binary-encounter-Bethe (BEB) theory on G0W0 levels//ωB97X-D3(BJ) run on gaseous CuEt, name: ethylcopper (remark: not checked against measurements) finished: electron-impact ionization rate constant (Maxwellian EEDF, Te = 2 eV) = 4.2e-16 m³/s, electron-impact ionization rate constant (Maxwellian EEDF, Te = 3 eV) = 2.8e-15 m³/s, electron-impact ionization rate constant (Maxwellian EEDF, Te = 5 eV) = 1.6e-14 m³/s, electron-impact ionization rate constant (Maxwellian EEDF, Te = 10 eV) = 7.5e-14 m³/s
HSE06 on r²SCAN geometries run on SiC (P63mc), Fe on Si's site at the C core of the basal 90° Shockley partial, 4H polytype, Burgers vector 1/3⟨1-100⟩, line along ⟨11-20⟩, glide plane (0001), core structure: glide set, with the double-period reconstruction, one defect per 12.3 Å of line (remark: the same calculation in r2SCAN missed its lab check in Si) finished: dislocation binding energy for a Fermi level 0.49 eV above the valence band maximum, positive if attractive = 1.39 eV, dislocation binding energy for a Fermi level 2.91 eV above the valence band maximum, positive if attractive = 0.89 eV
ωB97M-V//ωB97X-D3(BJ) run on the gas-phase dissociation Hf(allyl)(NMe2)3⁻ → Hf(NMe2)3 + allyl⁻ (remark: not checked against measurements) finished: ΔE of dissociation at 0 K = 2.69 eV
rev-vdW-DF2//r²SCAN+rVV10 run on adsorbed SiH₂Cl₂ on Ge(110):H with every surface Ge site bearing one H, associative (non-dissociative) adsorption at 0.74 nm⁻² (remark: not checked against measurements) finished: Ead (negative values indicate attraction to the surface) = -0.25 eV
r²SCAN+rVV10 run on Hf₀.₅Zr₀.₅O₂:Sc,H (P21/c monoclinic) with 3.12% cation-site Sc and 1.56% anion-site H, zero external stress, random alloy modelled by one Zr₁₆Hf₁₅ScO₆₃H SQS (remark: not checked against measurements) finished: relative energy with respect to the ferroelectric Pca2_1 phase = -40.7 meV per formula unit
r²SCAN-D4/SMD//B3LYP-D4 with no outer waters run on the aqueous equilibrium [Co(C3H4N2)2(H2O)4]²⁺ + C3H4N2 ⇌ [Co(C3H4N2)3(H2O)3]²⁺ + H2O, ligand, in any protonation state: imidazole (remark: the same calculation in ωB97M-V/SMD missed its lab check; the method's mean absolute error on like measurements is 10.1 log units) finished: log K for binding at 25 °C = 1.4
ωB97M-V//ωB97X-D3(BJ) run on gas-phase dissociative ionization e⁻ + La(NMe2)2(OH) → La(NMe2)2 + OH⁺ + 2 e⁻ (remark: not checked against measurements) finished: 0 K thermochemical limit for the reaction = 18.25 eV
rev-vdW-DF2//r²SCAN+rVV10 run on bare m-WO₃(001) surface, etch step CHF3(g) → CHF2 (on 1 O) + F (on 1 W) (CHF3 breaking its C-F bond), 1.08 nm^2 surface supercell (remark: not checked against measurements; a lower path may exist) finished: activation energy from the adsorbed state = 1.58 eV, energy of the transition state relative to the isolated reactants = 1.20 eV, transition-state energy relative to the final state, ETS − EFS = 1.54 eV, overall barrier height, max(Ej − Ei) for state j after state i = 1.58 eV
r²SCAN+rVV10 run on β-Si₃N₄(0001) with respective NH₂ and NH surface densities of 6.0 and 6.0 nm⁻², reaction N-H* + SiH3(NEt2) → N-SiH3* + HNEt2 (first ligand exchange), slab area 1.50 nm² per cell (remark: charges from the smooth valence density) finished: net Bader charge of the reacting H at the TS = 0.49 e, net Bader charge of the reacting Si at the TS = 2.75 e
HSE06 on r²SCAN+rVV10 geometries run on bilayer of GaSe-type GaInSe2 (Se-In-Ga-Se from the bottom) on ZrSe2 in AbC AbbA stacking, stacking sequence read from the bottom up, capital letters denote anions, lattice-matched by strain (remark: not checked against measurements) finished: calculated bandgap energy = 1.32 eV
LDA run on Lu-doped antipolar orthorhombic Pbca HfO₂ with 6.25% Lu on the cation sites and 1.56% charge-compensating O vacancies on the O sites, epitaxially strained to the (001) plane of the polar phase at 0% biaxial strain, in its own lowest-energy orientation, single Hf₃₀Lu₂O₆₃ SQS (remark: not checked against measurements) finished: calculated bandgap energy (counting any defect levels) = 3.44 eV
transition-state theory with Eckart tunneling on ωB97M-V//ωB97X-D3(BJ) run on the gas-phase ligand exchange SiH2ClCH2CH3 + Zn(C2H5)2 → SiH2(CH2CH3)2 + Zn(C2H5)Cl (remark: not checked against measurements) finished: log10(k∞/k_coll) at 100 °C = -19.8, log10(k∞/k_coll) at 200 °C = -17.0, log10(k∞/k_coll) at 300 °C = -15.2, log10(k∞/k_coll) at 400 °C = -13.9
HISS run on H interstitial in amorphous In-W-O (In:W = 14:1), S5 (156-atom structural model) (remark: a learned potential made the glass; the activation energy is too high, to judge by measurements on In-Ga-Zn oxides) finished: long-range Em from the lowest-energy site in the +1 charge state = 1.45 eV
LAK on r²SCAN geometries run on amorphous In-Ga-Zn oxide (In:Ga:Zn = 2:3:1), Ga atom (bonded to 4 O; 3.97 Å from the defect) at interstitial H (charge -1; as H on metal; nearest metals Zn at 1.6 Å, Zn at 1.8 Å, In at 2.6 Å, Ga at 3.1 Å and Ga at 3.4 Å) (remark: such values missed their lab check; a learned potential made the glass; usually not the lowest form at this charge; includes a lasting rearrangement of the glass) finished: nuclear quadrupole coupling constant C_Q of ⁷¹Ga = 13.8 MHz
r2SCAN run on cubic titanium(III) nitride (Fm3̄m), stretched equally in all directions within (110), thickness unconstrained (remark: run without spin, though a magnetic state lies lower at the highest stress; past the first instability in r2SCAN) finished: strain energy at 8% biaxial strain = 200.2 meV per atom
RPBE run on Cr at the Σ3 (112)[1-10] symmetric tilt grain boundary in fcc Rh, one solute atom per 0.71 nm² (remark: only its sign in r2SCAN was checked against measurements) finished: free-surface minus interface segregation energy per solute atom (Rice-Wang, negative = embrittling), with the most stable site on either fracture surface = -0.22 eV
rev-vdW-DF2 run on atomic Br on Al-terminated Al₃Ta(110) with 6.5 Al per nm² preadsorbed, cell cross-section 1.4 nm^2 finished: shortest Br–Al bond length between adsorbate and surface = 2.67 Å
TASK on r²SCAN geometries run on Ge (Fd-3m) with O on 0.781% of the Ge sites (3.4×10²⁰ cm⁻³), periodic array of neutral dopants, at the undoped r2SCAN lattice, site symmetry mm2, no spin-orbit coupling, conduction band edge taken at L (remark: not checked against measurements; another form is close in energy, and other methods may prefer it; its carriers are neither clearly free nor bound; the valence band edge is ill-defined) finished: shift on doping of the fourth-lowest level into which the valence band edge splits = 0.409 eV, spectral weight of the fourth-lowest level into which the valence band edge splits = 13 %
DD-PBE0 on HSE06 geometries run on sapphire (aluminum(III) oxide), Zn–H defect pair (Zn_Al–Hᵢ), charge +2, spin 1, about C1 symmetry, nucleus: O with 4 Al at 1.88 to 2.03 Å, 4.46 Å from the atom with the most spin finished: a_iso(¹⁷O) = -13.2 MHz, anisotropic ¹⁷O hyperfine coupling constant b (A∥ = a + 2b) = -12.6 MHz, ¹⁷O NQCC = -1.02 MHz, site spin magnetisation (Voronoi-cell integration) = 0.143 electrons
HSE06 run on w-aluminium nitride, Os substitutional on Al (Os_Al), overall spin moment 2 μB when the defect charge is +3, 1 μB when it is +2 (remark: such values missed their lab check) finished: Franck–Condon energy EFC in final charge state +3, from the ground-state geometry of initial charge state +2 = 0.69 eV, Huang–Rhys factor for lattice relaxation after the charge-state change +2 → +3, evaluated in charge state +3 = 16, effective phonon energy ħΩ in charge state +3, along the +3/+2 configuration coordinate = 35 meV, Franck–Condon energy EFC in final charge state +2, from the ground-state geometry of initial charge state +3 = 0.70 eV, Huang–Rhys factor for lattice relaxation after the charge-state change +3 → +2, evaluated in charge state +2 = 16, effective phonon energy ħΩ in charge state +2, along the +3/+2 configuration coordinate = 35 meV
transition-state theory on PBEsol with r²SCAN+rVV10's prefactor run on individual Ga atom on the (110) surface of Cu (remark: the same calculation in r2SCAN+rVV10 missed its lab check on barriers) finished: hopping rate per path in the easiest direction at 25 °C = 9.9e+07 s⁻¹, hopping rate per path in the easiest direction at 100 °C = 7.4e+08 s⁻¹, hopping rate per path in the easiest direction at 250 °C = 7.4e+09 s⁻¹, hopping rate per path in the easiest direction at 400 °C = 2.6e+10 s⁻¹
harmonic transition-state theory on optB88-vdW//rev-vdW-DF2 run on SiH₄(ads) → SiH₃(ads) + H(ads) on Si-terminated NbSi₂(101̄2), N(CH₃)₂-precovered at 3.9 nm⁻², cell cross-section 1.53 nm^2 (remark: the same calculation in rev-vdW-DF2 missed its lab check on clean surfaces' barriers; the layer rearranges into a higher form than its reference, and a lower one may exist) finished: lg(k_rev/s⁻¹) at 300 °C, site-normalised, unit coverages = 7.7
rev-vdW-DF2 run on Si₂H₆ on Si-terminated NiSi₂(111) with 5.2 preadsorbed CH₂CHCH₂ per nm², cell cross-section 1.15 nm^2 (remark: the surface itself rearranges; the layer rearranges into a lower form than its reference; the search may have missed a lower arrangement of the layer) finished: d_max(Si-H) within the adsorbate = 1.50 Å, intramolecular Si–Si bond length of the adsorbed species = 2.35 Å
dielectric-dependent r²SCAN hybrid on r²SCAN geometries run on cubic elemental silicon (Fd3̄m), Pd_i at the Lomer dislocation, Burgers vector 1/2⟨110⟩, line along ⟨110⟩, glide plane (001), core structure: 5/7 ring, one defect per 15.4 Å of line (remark: the same calculation in r2SCAN missed its lab check; the crystal between the cell's cores is strongly sheared) finished: segregation energy to the dislocation for charge state 0, sign chosen so that positive means attraction = 0.97 eV
rev-vdW-DF2//r²SCAN+rVV10 run on CuCl₂(001), reaction Cu* + 2 Cl* + 2 H(Me2amd)(g) → Cu vacancy + Cu(Me2amd)2(g) + 2 HCl(g) (Me2amd = N,N'-dimethylacetamidinate) at a top Cu atom (originally bonded to 4 Cl), 1.67 nm^2 surface supercell (remark: r2SCAN+rVV10 missed its lab check on which materials etch; a lower magnetic state may exist; its electronic state is in doubt) finished: overall reaction energy per atom removed = 3.57 eV
LAK on r²SCAN geometries run on amorphous ternary oxide containing gallium and zinc in a mole ratio of 2 to 1, Ga atom (bonded to 4 O; 3.61 Å from the defect) at an O vacancy (charge +2; the missing O was bonded to 2 Ga and 1 Zn; nearest metals Zn at 2.6 Å, Zn at 3.0 Å, Ga at 3.1 Å, Ga at 3.2 Å and Ga at 3.6 Å) (remark: such values missed their lab check; a learned potential made the glass; the sign means little, as η is near 1) finished: nuclear quadrupole coupling constant C_Q of ⁷¹Ga = 9.0 MHz
DLPNO-CCSD(T)/CBS//B3LYP-D4 plus ωB97M-V/SMD solvation run on HF₂⁻-mediated Si–O bond scission in the SiO₂ model cluster Si(OSiH₃)(OH)₂-OSiH₃ in water, no additional explicit waters, 1 M etchant, associative pathway (remark: this method missed its lab check; the change with temperature is unreliable; with so few waters the barrier may be far off) finished: log10(k_Eyring/s⁻¹) per bond at 80 °C with 1 mol/L etchant = 6.4
HSE06 ΔSCF on r²SCAN geometries run on amorphous ternary oxide containing gallium and zinc in a mole ratio of 1 to 2, Ga atom (with a share of the trapped electrons; neighbours O at 1.86, 1.87 and 1.92 Å; nearest metal Ga at 2.62 Å; 1.56 Å from the defect) at an O vacancy (charge 0; the missing O was bonded to 3 Ga and 1 Zn; nearest metals Ga at 1.6 Å, Ga at 1.7 Å, Ga at 2.1 Å, Zn at 2.4 Å and Ga at 3.1 Å) (remark: not checked against measurements; a learned potential made the glass) finished: Ga 2p XPS binding energy shift vs. the mean over Ga atoms in the defect-free film = -0.27 eV
PBEsol on HSE06 geometries run on HfSiO4 (I41/amd), P on Si's site next to Ti on Hf's site, charge -3, spin 1, about C1 symmetry, nucleus: Si with 4 O at 1.60 to 1.63 Å, 3.49 Å from the atom with the most spin (remark: the isotropic part lacks core polarization) finished: isotropic HFCC of ²⁹Si = -6.33 MHz, ²⁹Si dipolar hyperfine coupling T (A∥ = a_iso + 2T) = -0.33 MHz
HSE06-D3(BJ)//r²SCAN+rVV10 run on hydroxylated monoclinic HfO₂ (001) with a bridging OH density of 7.6 nm⁻², reaction O-H* + O-TiCl3* → (O)2TiCl2* + HCl (later ligand exchange; following O-H* + TiCl4 → O-TiCl3* + HCl; the grafted Ti is bonded to two O and one OH of the surface), slab area 1.06 nm² per cell (remark: r2SCAN+rVV10 missed its lab check on barriers; no saddle was found) finished: reaction barrier = 2.15 eV
harmonic transition-state theory on optB88-vdW//rev-vdW-DF2 run on reaction Ir(EtCp)(chd)* + O* → Ir(EtCp)* + cyclo[CH(O)CHCH2CH2CHCH]* on Ir(100), chd: 1,3-cyclohexadiene (remark: the same calculation in rev-vdW-DF2 missed its lab check on barriers; an adsorbed state has a lower form, perhaps behind a barrier; the path may rise further; only an estimate, as no saddle converged) finished: log10 of the forward rate constant in s⁻¹ at 200 °C, per site at unit coverages = -4.8, log10 of the forward rate constant in s⁻¹ at 300 °C, per site at unit coverages = -1.9, log10 of the forward rate constant in s⁻¹ at 400 °C, per site at unit coverages = 0.2
r²SCAN+rVV10 run on clean Mo(110), band of the symmetric W-F stretch of F bonded to Mo and W (one mode per cell) at the reacting site before the step WF4* → WF3* + F* (earlier: WF6 dissociates at its bond to F, then the fragment gives F to the face), supercell cross-section 1.1 nm² finished: mean bond length ⟨r⟩ of the stretching bonds = 1.961 Å, Cartesian harmonic force constant k coupling the two atoms along their bond = 14.3 eV/Å²